Computed values

Compound & Symmetry & Case & Functional & Remark & Result \\
\hline
InKRbF5 & Pmmm, no. 47 & - & PET-MAD-S 1.6 (machine-learned potential) & - & lowest q = 0 optical phonon frequency ν_opt (minus sign if imaginary) -49.80 cm-1 \\
BaRh2Sb & R-3m & - & r²SCAN & - & ab-plane ρ × λ 16.89 10⁻¹⁶ Ω m² \\
ZnCd2CaSe4 & R3m, no. 160 & - & GGA-PBEsol & doubtful: the cell is unstable against strain in DFT & elastic constant C11 63.90 GPa; elastic constant C12 40.36 GPa; elastic constant C13 34.60 GPa; elastic constant C33 82.83 GPa; elastic constant C44 -7.13 GPa \\
Ca2RbCsAsSb & P4mm, no. 99 & - & PET-OMAD-S (machine-learned potential) & - & elastic constant C44 7.25 GPa; Poisson's ratio (Voigt–Reuss–Hill average) 0.267; longitudinal wave speed cL in a polycrystal 3.023 km/s; polycrystalline transverse sound velocity 1.705 km/s; elastic-constant Debye temperature TD 168.3 K \\
PtCoSi4 & P4/mmm, no. 123 & at 3 GPa & LAK & - & V/N 14.0 Å^3/atom \\
Ti2Ta2C3 & R3m, no. 160 & - & GGA-PBEsol & - & average DOS within approximately ±0.2 eV of the Fermi level 0.447 states/eV per atom \\
SnSi5 & I-4m2, no. 119 & at 3 GPa & HSE & - & theoretical energy band gap 0.86 eV \\
As4O5 & P2_1/m, no. 11 & - & rVV10 & - & average distance from the O site to its 2 nearest neighbors 1.857 angstrom \\